Simulation summary

[harmonic transition-state theory on r2SCAN+rVV10//rev-vdW-DF2] the reaction Al(CH3)3F* + MoF5* → Al(CH3)2F* + Mo(CH3)F5* on Mo(110) (remark: the same calculation in rev-vdW-DF2 missed its lab check on barriers; the barrier may be far too high, as the path may not begin at the reactant's lowest pose; only an estimate, as no saddle converged; a reactant or product has no intact minimum): log10 of the forward reaction rate per site in s⁻¹ at unit coverages and 200 °C = -4.7, log10 of the forward reaction rate per site in s⁻¹ at unit coverages and 300 °C = -1.8, log10 of the forward reaction rate per site in s⁻¹ at unit coverages and 400 °C = 0.2
[harmonic transition-state theory on rev-vdW-DF2] H-transfer step from adsorbed CH3C(C)CCH3 to the Ru(0001) surface, CH3C(C)CCH3* → CH3C(C)CCH2* + H* (remark: this method missed its lab check on barriers): log10 of the forward rate constant in s⁻¹ at 200 °C = 10.5, log10 of the forward rate constant in s⁻¹ at 300 °C = 10.9, log10 of the forward rate constant in s⁻¹ at 400 °C = 11.2, log10 k_b (s⁻¹ per site, unit coverages) at 300 °C = 7.4